C14 Mg2Er by DFT-PBE (remark: 4f moments left out) -> net moment 0.00 μB/atom
DyCrO4 [I41/amd] by r2SCAN+U (remark: 4f moments left out) -> net moment 0.17 μB/atom
Sr3La2Al2O10 [I4/mmm, No. 139] by DFT-r2SCAN -> net moment 0.00 μB/atom
RbNiCrF6 [Imma] by r2SCAN+U+rVV10 -> net moment 0.11 μB/atom